- K2CaCu6O2(AsO4)4 in #5: DFT-r2SCAN computed minimum vertical gap between the valence and conduction bands 1.08 eV